Calculated properties

When InGa4P4As (Cm) is calculated with DFT (PBEsol), the calculated width of the largest electronic gap close to E$_F$ is 1.150 eV and the calculated HOMO-LUMO gap is 1.150 eV.